{"compound": "orthorhombic InCuMg", "space_group": "Pnma, orthorhombic", "method": "r²SCAN", "Re ε_r at 633 nm wavelength": -13, "ε_2 at 633 nm": 10}
{"compound": "Cd5TeSe4", "space_group": "P3m1", "method": "r2SCAN+rVV10", "conduction-band effective mass [m0]": 0.11}